DFT results

WO$_{3}$ in non-crystalline form, one H2 molecule, closest guest–host pair H···O at 3.09 Å, in one cell's bottleneck centred 3.45 Å from the nearest atom of the glass without the guest by r2SCAN+rVV10 (remark: a learned potential made the glass; its cells are open ones, with large voids; the top is approximate, as no saddle converged) -> hop length d over the migration barrier 2.2 angstrom, greatest start-to-end displacement of an atom of the glass matrix in the activated hop 0.0 angstrom, single-hop migration barrier from the shallower site (coarser settings) 0.00 eV, migration energy E$_{m}$ for that individual jump from its deeper side, computed with coarser settings 0.04 eV
a-SiO$_{2}$ with OH:Si = 1:6 (Si$_{36}$O$_{75}$H$_{6}$ cell), one Cl2 molecule, at one cell's bottleneck, in a ring of 8 Si and 8 O atoms, centred 0.69 Å from the nearest atom of the undisturbed glass, closest contact Cl to H 2.17 Å by r2SCAN+rVV10 (remark: the glass is a bond-switching model; a lower path may be missing) -> hop length d over the migration barrier 2.3 angstrom, greatest start-to-end displacement of an atom of the glass matrix in the activated hop 0.5 angstrom, single-hop migration barrier from the shallower site (coarser settings) 0.24 eV, migration energy E$_{m}$ for that individual jump from its deeper side, computed with coarser settings 0.60 eV
GeSe$_{2}$ in non-crystalline form, one H2 molecule, at one cell's bottleneck, in a ring of 10 Ge and 10 Se atoms, centred 2.5 Å from the nearest atom of the undisturbed glass, closest contact H to Se 2.54 Å by r2SCAN+rVV10 (remark: a learned potential made the glass) -> hop length d over the migration barrier 6.5 angstrom, greatest start-to-end displacement of an atom of the glass matrix in the activated hop 0.1 angstrom, single-hop migration barrier from the shallower site (coarser settings) 0.26 eV, migration energy E$_{m}$ for that individual jump from its deeper side, computed with coarser settings 0.30 eV
As$_{2}$Se$_{3}$ in non-crystalline form, one CH4 molecule, closest guest–host pair H···Se at 2.44 Å, in one cell's bottleneck centred 2.43 Å from the nearest atom of the glass without the guest by r2SCAN+rVV10 (remark: a learned potential made the glass; a lower path may be missing) -> hop length d over the migration barrier 3.0 angstrom, greatest start-to-end displacement of an atom of the glass matrix in the activated hop 1.2 angstrom, single-hop migration barrier from the shallower site (coarser settings) 0.19 eV, migration energy E$_{m}$ for that individual jump from its deeper side, computed with coarser settings 0.38 eV
amorphous TiSi2O6, one Cl2 molecule, at one cell's bottleneck, in a ring of 7 Si and 7 O atoms, centred 1.69 Å from the nearest atom of the undisturbed glass, closest contact Cl to O 2.75 Å by r2SCAN+rVV10 (remark: a learned potential made the glass; for the intact gas, which may also react with the glass) -> hop length d over the migration barrier 5.2 angstrom, greatest start-to-end displacement of an atom of the glass matrix in the activated hop 1.2 angstrom, single-hop migration barrier from the shallower site (coarser settings) 0.23 eV, migration energy E$_{m}$ for that individual jump from its deeper side, computed with coarser settings 1.83 eV
La$_{2}$Si$_{2}$O$_{7}$ in non-crystalline form, one triplet O2 molecule, diffusion bottleneck in a single cell, its center 1.36 Å from the closest atom of the guest-free glass, closest contact d(O···O) = 2.51 Å by r2SCAN+rVV10 (remark: a learned potential made the glass; bonds of the glass change; the search can miss sites where the gas takes an electron or reacts; a lower path may be missing) -> hop length d over the migration barrier 1.2 angstrom, greatest start-to-end displacement of an atom of the glass matrix in the activated hop 0.3 angstrom, single-hop migration barrier from the shallower site (coarser settings) 0.10 eV, migration energy E$_{m}$ for that individual jump from its deeper side, computed with coarser settings 0.17 eV
amorphous SiO_x (x = 1.75) in a supercell of composition Si$_{40}$O$_{70}$, one N2 molecule, at one cell's bottleneck, in a ring of 8 Si and 8 O atoms, centred 2.34 Å from the nearest atom of the undisturbed glass, closest contact N to O 2.64 Å by r2SCAN+rVV10 (remark: the glass is a bond-switching model) -> hop length d over the migration barrier 6.3 angstrom, greatest start-to-end displacement of an atom of the glass matrix in the activated hop 0.1 angstrom, single-hop migration barrier from the shallower site (coarser settings) 0.47 eV, migration energy E$_{m}$ for that individual jump from its deeper side, computed with coarser settings 0.61 eV
hydrogenated amorphous silicon, with 10% H (modelled as H12Si108), one Xe atom, at one cell's bottleneck, in a ring of 15 Si atoms, centred 1.26 Å from the nearest atom of the undisturbed glass, closest contact Xe to H 2.64 Å by r2SCAN+rVV10 (remark: a learned potential made the glass) -> hop length d over the migration barrier 2.4 angstrom, greatest start-to-end displacement of an atom of the glass matrix in the activated hop 2.1 angstrom, single-hop migration barrier from the shallower site (coarser settings) 0.45 eV, migration energy E$_{m}$ for that individual jump from its deeper side, computed with coarser settings 1.28 eV